Computed values

K2NaNF6 (Fm-3m) was studied in r2SCAN+D3(BJ), where its volume equals 13 Å³/atom. Within r2SCAN, Hf4WMn5 (P4/mmm) (remark: doubtful) is found to have a volume of 15 Å³/atom. AgS2TaO7 (Cmcm) (+0.8% biaxial strain in the (100) plane) was studied in PET-OMat-S+D3(BJ) (machine-learned potential), where its volume equals 14 Å³/atom. Within PET-OMAD-S (machine-learned potential), monoclinic Cd1 Cs4 Ge2 Zn1 (C2/m) is found to have a volume of 38 Å³/atom.